Relaxed structures from a DFT study of interstitial Zr at the 90° Shockley partial in Si (Fd-3m)

They can include metastable forms and reference structures, such as a clean host or a free molecule. Learned potentials proposed many of the starting structures, and made any amorphous part.

The defect in the dipole's cell (Si576Zr, charge +1, net moment 1 μB), relaxed in r2SCAN:
577
Lattice="18.8433 -18.9121 -0.0004 21.0148 18.9121 -0.0003 0 0 15.3992" pbc="T T T"
Si 16.45 -13.002 0.039
Si 23.087 -12.985 0.042
Si 18.666 -12.207 0.036
Si 25.259 -12.146 0.039
Si 11.929 -9.865 0.036
Si 14.164 -9.061 -0.001
Si 7.472 -6.65 0.045
Si 9.704 -5.788 0.043
Si 30.7 5.833 0.021
Si 32.945 6.639 0.047
Si 26.247 9.063 0
Si 28.485 9.866 0.027
Si 15.178 12.157 0.029
Si 21.758 12.205 0.023
Si 17.356 12.98 0.013
Si 23.971 12.997 0.038
Si 17.268 15.325 0.043
Si 21.015 -16.151 0.085
Si 16.546 -15.359 0.071
Si 9.696 -3.372 0.064
Si 31.881 -2.927 0.066
Si 5.074 -2.747 0.097
Si 38.017 -0.41 0.112
Si 35.793 0.373 0.101
Si 35.36 2.707 0.059
Si 8.644 2.898 0.126
Si 4.346 3.573 0.093
Si 23.88 15.356 0.072
Si 19.441 16.142 0.062
Si 4.748 -0.392 0.246
Si 2.495 0.404 0.165
Si 32.4 -0.692 0.446
Si 9.089 0.62 0.527
Si 11.357 0.627 1.423
Si 15.739 -0.4 1.694
Si 24.667 0.402 1.731
Si 19.892 -3.553 1.835
Si 13.148 -3.478 1.823
Si 26.466 -3.548 1.845
Si 15.447 -2.746 1.822
Si 22.129 -2.743 1.832
Si 34.394 -0.495 1.76
Si 22.403 -0.392 1.77
Si 28.886 -0.449 1.767
Si 18 0.39 1.761
Si 18.276 2.739 1.82
Si 24.95 2.75 1.838
Si 11.772 2.91 1.784
Si 20.51 3.547 1.836
Si 27.243 3.496 1.847
Si 13.986 3.595 1.805
Si 14.048 5.934 1.845
Si 15.266 -9.887 1.927
Si 21.95 -9.84 1.92
Si 28.517 -9.796 1.87
Si 17.504 -9.086 1.917
Si 24.147 -9.027 1.913
Si 30.734 -6.781 1.866
Si 17.545 -6.715 1.878
Si 24.174 -6.679 1.879
Si 13.083 -5.859 1.877
Si 19.781 -5.916 1.873
Si 26.383 -5.896 1.864
Si 28.686 -2.812 1.864
Si 20.622 5.906 1.87
Si 27.318 5.874 1.89
Si 29.573 6.643 1.949
Si 16.255 6.698 1.867
Si 22.853 6.701 1.882
Si 9.682 6.8 1.862
Si 16.281 9.04 1.905
Si 22.893 9.063 1.915
Si 11.898 9.813 1.866
Si 18.477 9.848 1.91
Si 25.123 9.851 1.928
Si 18.446 12.201 1.942
Si 17.711 -16.159 1.982
Si 19.903 -15.35 2.002
Si 19.787 -12.995 1.963
Si 15.272 -12.28 1.958
Si 21.986 -12.196 1.961
Si 10.808 -9.028 1.953
Si 10.825 -6.623 1.955
Si 32.922 -6.014 1.97
Si 6.317 -5.884 1.976
Si 32.897 -3.692 2.015
Si 6.248 -3.512 2.011
Si 35.019 -2.769 1.956
Si 8.469 -2.649 2.024
Si 39.049 0.4 2.041
Si 31.672 2.651 2.001
Si 5.438 2.768 2.03
Si 34.089 3.341 1.984
Si 7.566 3.662 2.039
Si 34.044 5.781 1.988
Si 7.505 5.993 1.968
Si 29.599 9.044 1.952
Si 25.106 12.22 1.959
Si 20.646 12.99 1.954
Si 20.553 15.343 1.982
Si 22.745 16.145 2.005
Si 1.436 -0.408 2.087
Si 31.102 0.29 2.099
Si 5.809 0.421 2.198
Si 8.088 -0.311 2.386
Si 12.373 -0.307 3.417
Si 14.666 0.402 3.594
Si 12.026 -2.649 3.739
Si 19.073 -0.407 3.692
Si 25.589 -0.399 3.713
Si 21.326 0.404 3.704
Si 27.803 0.368 3.655
Si 14.991 2.746 3.722
Si 17.213 3.534 3.749
Si 10.772 3.76 3.735
Si 18.627 -9.857 3.845
Si 25.221 -9.826 3.842
Si 14.159 -9.063 3.844
Si 20.843 -9.06 3.839
Si 27.417 -9.053 3.799
Si 14.193 -6.678 3.805
Si 20.873 -6.703 3.803
Si 27.417 -6.734 3.788
Si 29.636 -6.066 3.786
Si 16.447 -5.912 3.796
Si 23.086 -5.898 3.798
Si 29.643 -3.763 3.778
Si 16.548 -3.547 3.753
Si 23.181 -3.544 3.765
Si 18.809 -2.759 3.756
Si 25.397 -2.752 3.759
Zr 33.338 0.997 3.798
Si 28.284 2.692 3.819
Si 21.592 2.756 3.759
Si 23.849 3.551 3.768
Si 17.319 5.89 3.787
Si 23.957 5.913 3.804
Si 10.777 6.065 3.775
Si 12.994 6.743 3.774
Si 19.532 6.695 3.798
Si 26.207 6.686 3.82
Si 12.999 9.065 3.793
Si 19.568 9.054 3.832
Si 15.201 9.823 3.838
Si 21.783 9.847 3.844
Si 21.008 -16.157 3.939
Si 16.602 -15.376 3.915
Si 16.441 -13.014 3.886
Si 23.08 -12.994 3.892
Si 18.661 -12.218 3.882
Si 25.252 -12.159 3.887
Si 11.919 -9.859 3.873
Si 7.474 -6.652 3.895
Si 9.705 -5.789 3.892
Si 9.699 -3.373 3.912
Si 31.776 -2.909 3.939
Si 5.073 -2.749 3.948
Si 30.606 3.44 3.946
Si 4.34 3.566 3.944
Si 30.672 5.843 3.908
Si 32.922 6.648 3.895
Si 26.246 9.064 3.85
Si 28.485 9.863 3.88
Si 15.178 12.154 3.885
Si 21.757 12.206 3.877
Si 17.344 13.002 3.868
Si 23.971 12.996 3.889
Si 17.249 15.36 3.893
Si 23.879 15.355 3.926
Si 19.44 16.121 3.919
Si 37.994 -0.439 3.962
Si 35.752 0.326 4.046
Si 2.488 0.4 4.024
Si 35.384 2.8 3.98
Si 8.646 2.898 3.976
Si 4.745 -0.393 4.1
Si 31.154 -0.678 4.343
Si 9.095 0.62 4.375
Si 11.362 0.628 5.272
Si 28.961 -0.631 5.398
Si 15.74 -0.4 5.545
Si 18.001 0.388 5.613
Si 24.574 0.42 5.643
Si 11.773 2.91 5.634
Si 28.519 -9.795 5.721
Si 30.738 -6.786 5.72
Si 17.552 -6.7 5.727
Si 24.15 -6.705 5.728
Si 13.084 -5.861 5.726
Si 19.785 -5.909 5.724
Si 26.355 -5.941 5.711
Si 19.888 -3.55 5.689
Si 26.402 -3.606 5.687
Si 13.149 -3.478 5.672
Si 28.612 -2.928 5.675
Si 15.448 -2.747 5.672
Si 22.12 -2.743 5.689
Si 22.345 -0.39 5.656
Si 18.277 2.737 5.671
Si 24.919 2.762 5.709
Si 20.51 3.546 5.688
Si 27.204 3.526 5.738
Si 13.986 3.596 5.655
Si 14.048 5.935 5.694
Si 20.622 5.905 5.72
Si 16.256 6.695 5.718
Si 22.853 6.7 5.733
Si 9.685 6.8 5.713
Si 11.904 9.809 5.721
Si 13.069 -12.991 5.833
Si 19.778 -13.001 5.815
Si 15.31 -12.22 5.807
Si 21.977 -12.205 5.81
Si 21.938 -9.852 5.769
Si 15.288 -9.847 5.773
Si 17.519 -9.063 5.766
Si 10.807 -9.03 5.804
Si 24.134 -9.046 5.763
Si 10.826 -6.624 5.804
Si 32.917 -5.976 5.802
Si 6.32 -5.885 5.825
Si 35.005 -2.761 5.836
Si 27.303 5.895 5.759
Si 7.506 5.994 5.818
Si 29.562 6.654 5.827
Si 16.281 9.038 5.756
Si 22.894 9.062 5.765
Si 29.596 9.051 5.813
Si 18.474 9.851 5.758
Si 25.124 9.85 5.78
Si 18.441 12.207 5.79
Si 25.109 12.219 5.809
Si 20.641 12.994 5.806
Si 17.7 -16.161 5.866
Si 19.895 -15.355 5.857
Si 32.867 -3.636 5.863
Si 6.252 -3.514 5.859
Si 8.472 -2.649 5.872
Si 1.407 -0.409 5.932
Si 39 0.395 5.915
Si 31.905 2.727 5.878
Si 5.441 2.768 5.879
Si 34.158 3.554 5.863
Si 7.568 3.663 5.888
Si 20.547 15.349 5.85
Si 22.741 16.147 5.856
Si 34.607 -0.427 6.012
Si 5.819 0.423 6.043
Si 8.095 -0.311 6.233
Si 32.259 0.346 6.221
Si 12.375 -0.307 7.268
Si 27.994 0.32 7.369
Si 14.667 0.403 7.446
Si 25.709 -0.4 7.501
Si 27.419 -9.052 7.65
Si 27.42 -6.733 7.638
Si 29.641 -6.059 7.637
Si 16.449 -5.908 7.648
Si 23.091 -5.894 7.65
Si 29.644 -3.755 7.612
Si 16.546 -3.545 7.606
Si 23.188 -3.538 7.617
Si 18.805 -2.758 7.612
Si 25.407 -2.747 7.604
Si 12.027 -2.649 7.589
Si 19.055 -0.405 7.559
Si 21.297 0.409 7.583
Si 14.99 2.748 7.573
Si 28.358 2.665 7.621
Si 21.582 2.759 7.619
Si 17.213 3.531 7.599
Si 23.836 3.559 7.637
Si 10.771 3.759 7.585
Si 17.319 5.886 7.636
Si 10.776 6.064 7.626
Si 12.995 6.739 7.625
Si 19.531 6.694 7.647
Si 12.999 9.059 7.647
Si 16.449 -12.993 7.738
Si 23.081 -12.993 7.741
Si 18.666 -12.207 7.734
Si 25.253 -12.159 7.737
Si 11.921 -9.84 7.733
Si 18.632 -9.847 7.696
Si 25.222 -9.826 7.692
Si 14.165 -9.053 7.696
Si 20.848 -9.055 7.69
Si 14.195 -6.672 7.657
Si 20.877 -6.697 7.654
Si 7.474 -6.647 7.748
Si 9.706 -5.788 7.743
Si 23.951 5.919 7.663
Si 26.2 6.697 7.684
Si 19.569 9.052 7.677
Si 26.244 9.072 7.708
Si 15.196 9.833 7.679
Si 21.783 9.846 7.692
Si 28.484 9.87 7.737
Si 15.168 12.17 7.721
Si 21.76 12.205 7.724
Si 17.342 12.997 7.72
Si 23.972 12.997 7.736
Si 21.013 -16.154 7.788
Si 16.548 -15.352 7.77
Si 9.7 -3.372 7.762
Si 31.778 -2.894 7.805
Si 5.077 -2.748 7.793
Si 37.922 -0.403 7.84
Si 35.343 2.763 7.787
Si 8.645 2.898 7.826
Si 30.688 3.396 7.793
Si 4.344 3.568 7.793
Si 30.7 5.814 7.751
Si 32.932 6.677 7.758
Si 17.247 15.351 7.763
Si 23.883 15.356 7.773
Si 19.423 16.155 7.773
Si 4.751 -0.392 7.936
Si 2.498 0.403 7.853
Si 35.65 0.412 7.907
Si 31.3 -0.628 8.231
Si 9.095 0.62 8.225
Si 11.361 0.628 9.122
Si 29.047 -0.616 9.199
Si 15.735 -0.399 9.402
Si 26.429 -3.588 9.53
Si 13.148 -3.477 9.524
Si 19.895 -3.546 9.541
Si 28.647 -2.904 9.516
Si 15.447 -2.746 9.525
Si 22.13 -2.738 9.54
Si 22.403 -0.389 9.487
Si 17.993 0.39 9.477
Si 24.664 0.406 9.453
Si 18.271 2.739 9.526
Si 24.956 2.753 9.544
Si 11.772 2.911 9.485
Si 20.503 3.549 9.544
Si 13.985 3.597 9.507
Si 14.046 5.937 9.548
Si 15.292 -9.839 9.626
Si 21.945 -9.845 9.62
Si 28.518 -9.797 9.572
Si 17.524 -9.057 9.617
Si 24.141 -9.038 9.613
Si 30.738 -6.788 9.572
Si 17.557 -6.695 9.579
Si 24.162 -6.695 9.578
Si 13.084 -5.857 9.578
Si 19.79 -5.904 9.576
Si 26.369 -5.926 9.56
Si 27.254 3.494 9.558
Si 20.618 5.907 9.572
Si 27.324 5.873 9.595
Si 16.255 6.696 9.562
Si 22.848 6.704 9.588
Si 9.683 6.799 9.563
Si 16.282 9.038 9.595
Si 22.892 9.065 9.617
Si 11.902 9.809 9.572
Si 18.477 9.845 9.605
Si 25.121 9.857 9.633
Si 18.449 12.198 9.634
Si 20.646 12.995 9.649
Si 17.7 -16.144 9.697
Si 19.895 -15.348 9.701
Si 13.085 -13.008 9.676
Si 19.787 -12.993 9.663
Si 15.316 -12.209 9.659
Si 21.984 -12.199 9.66
Si 10.808 -9.019 9.66
Si 10.825 -6.617 9.659
Si 32.919 -5.986 9.654
Si 6.317 -5.879 9.675
Si 32.867 -3.652 9.718
Si 6.251 -3.509 9.709
Si 34.999 -2.765 9.697
Si 8.472 -2.649 9.723
Si 39.055 0.412 9.727
Si 31.957 2.657 9.723
Si 5.439 2.768 9.73
Si 34.174 3.535 9.701
Si 7.566 3.662 9.738
Si 7.505 5.993 9.669
Si 29.582 6.638 9.667
Si 29.604 9.043 9.659
Si 25.107 12.225 9.66
Si 20.553 15.35 9.683
Si 22.746 16.149 9.699
Si 1.438 -0.402 9.762
Si 34.628 -0.42 9.845
Si 5.814 0.422 9.89
Si 8.091 -0.311 10.081
Si 32.348 0.318 10.064
Si 12.368 -0.307 11.12
Si 28.065 0.322 11.208
Si 25.766 -0.395 11.345
Si 14.658 0.402 11.298
Si 25.43 -2.737 11.45
Si 12.025 -2.65 11.441
Si 19.084 -0.405 11.404
Si 21.343 0.404 11.421
Si 14.988 2.746 11.424
Si 10.771 3.76 11.435
Si 18.64 -9.84 11.546
Si 25.225 -9.822 11.543
Si 14.168 -9.05 11.547
Si 20.855 -9.047 11.541
Si 27.422 -9.046 11.5
Si 14.197 -6.669 11.508
Si 20.887 -6.69 11.505
Si 27.428 -6.725 11.488
Si 29.647 -6.047 11.488
Si 16.452 -5.905 11.499
Si 23.102 -5.885 11.5
Si 29.661 -3.742 11.463
Si 16.551 -3.542 11.457
Si 23.206 -3.529 11.465
Si 18.813 -2.755 11.462
Si 28.393 2.668 11.467
Si 21.596 2.757 11.462
Si 17.208 3.536 11.451
Si 23.854 3.549 11.47
Si 17.315 5.892 11.487
Si 23.958 5.912 11.505
Si 10.775 6.066 11.477
Si 12.992 6.747 11.479
Si 19.529 6.695 11.498
Si 26.209 6.686 11.518
Si 12.996 9.07 11.503
Si 19.569 9.052 11.527
Si 15.202 9.818 11.524
Si 21.781 9.849 11.543
Si 21.007 -16.152 11.636
Si 16.567 -15.341 11.617
Si 16.462 -12.984 11.586
Si 23.081 -12.991 11.592
Si 18.676 -12.198 11.583
Si 25.254 -12.156 11.588
Si 11.928 -9.845 11.58
Si 7.473 -6.648 11.595
Si 9.705 -5.788 11.596
Si 9.697 -3.372 11.615
Si 5.074 -2.746 11.644
Si 35.808 0.422 11.644
Si 35.376 2.762 11.617
Si 30.727 3.387 11.614
Si 4.34 3.569 11.643
Si 30.715 5.804 11.595
Si 32.946 6.67 11.598
Si 26.248 9.065 11.55
Si 28.485 9.869 11.578
Si 15.186 12.146 11.558
Si 21.758 12.207 11.573
Si 17.357 12.985 11.563
Si 23.971 13 11.587
Si 17.274 15.334 11.596
Si 23.881 15.359 11.622
Si 19.446 16.151 11.609
Si 31.8 -2.901 11.664
Si 38.027 -0.398 11.653
Si 2.498 0.405 11.703
Si 8.645 2.899 11.676
Si 4.75 -0.39 11.788
Si 31.378 -0.624 12.079
Si 9.089 0.621 12.076
Si 11.355 0.628 12.973
Si 29.132 -0.599 13.054
Si 15.738 -0.4 13.246
Si 22.435 -0.388 13.34
Si 17.999 0.391 13.314
Si 24.712 0.402 13.305
Si 11.77 2.909 13.335
Si 28.52 -9.788 13.424
Si 30.739 -6.757 13.433
Si 17.561 -6.693 13.429
Si 24.171 -6.688 13.429
Si 13.084 -5.86 13.429
Si 19.795 -5.902 13.425
Si 26.379 -5.914 13.411
Si 26.448 -3.575 13.38
Si 13.147 -3.478 13.375
Si 19.905 -3.543 13.39
Si 28.663 -2.872 13.361
Si 15.446 -2.746 13.374
Si 22.145 -2.735 13.388
Si 18.276 2.74 13.371
Si 24.959 2.752 13.388
Si 20.51 3.548 13.387
Si 27.249 3.498 13.385
Si 13.983 3.595 13.356
Si 14.047 5.934 13.396
Si 20.621 5.907 13.419
Si 27.322 5.875 13.437
Si 16.253 6.699 13.416
Si 22.852 6.7 13.432
Si 9.684 6.806 13.415
Si 11.899 9.831 13.429
Si 13.101 -13.011 13.52
Si 19.785 -12.994 13.515
Si 15.324 -12.206 13.508
Si 21.983 -12.196 13.512
Si 15.296 -9.838 13.476
Si 21.948 -9.842 13.471
Si 17.528 -9.055 13.467
Si 10.812 -9.032 13.509
Si 24.145 -9.032 13.464
Si 10.827 -6.625 13.51
Si 32.944 -6.019 13.489
Si 6.317 -5.882 13.524
Si 32.921 -3.702 13.536
Si 35.037 -2.773 13.519
Si 34.203 3.535 13.539
Si 7.507 5.997 13.519
Si 29.576 6.651 13.492
Si 16.28 9.041 13.451
Si 29.601 9.049 13.5
Si 22.893 9.062 13.464
Si 18.478 9.842 13.456
Si 25.123 9.851 13.478
Si 18.451 12.192 13.485
Si 25.106 12.221 13.508
Si 20.646 12.994 13.501
Si 20.553 15.348 13.533
Si 17.696 -16.149 13.551
Si 19.892 -15.349 13.556
Si 6.249 -3.511 13.559
Si 8.469 -2.648 13.573
Si 1.444 -0.4 13.621
Si 34.816 -0.403 13.553
Si 39.065 0.409 13.589
Si 31.995 2.666 13.552
Si 5.44 2.771 13.578
Si 7.567 3.665 13.588
Si 22.746 16.15 13.551
Si 5.809 0.424 13.744
Si 32.594 0.358 13.767
Si 8.087 -0.311 13.934
Si 12.37 -0.306 14.968
Si 28.148 0.332 15.084
Si 14.663 0.403 15.144
Si 19.076 -0.405 15.244
Si 25.816 -0.399 15.21
Si 27.45 -6.693 15.341
Si 29.662 -5.964 15.349
Si 16.449 -5.911 15.348
Si 23.103 -5.884 15.349
Si 29.685 -3.629 15.33
Si 16.549 -3.546 15.304
Si 23.215 -3.527 15.317
Si 18.81 -2.757 15.306
Si 25.445 -2.736 15.305
Si 12.024 -2.649 15.289
Si 21.33 0.405 15.253
Si 14.99 2.747 15.272
Si 28.368 2.687 15.303
Si 21.596 2.756 15.308
Si 17.212 3.535 15.298
Si 23.855 3.549 15.315
Si 10.769 3.759 15.285
Si 17.318 5.891 15.336
Si 10.776 6.064 15.325
Si 12.994 6.741 15.325
Si 19.531 6.695 15.348
Si 12.999 9.062 15.345
Si 18.635 -9.848 15.397
Si 25.235 -9.808 15.393
Si 20.851 -9.05 15.391
Si 27.433 -9.022 15.351
Si 14.195 -6.677 15.359
Si 20.886 -6.692 15.354
Si 30.673 3.434 15.383
Si 23.958 5.912 15.353
Si 26.209 6.683 15.366
Si 19.569 9.053 15.38
Si 15.2 9.826 15.383
Si 21.783 9.847 15.392
